CoVAl (I4mm)
functional: HSE06
remark: doubtful: it includes the strain energy of another functional's geometry
ΔH$_f$: -0.17 eV per atom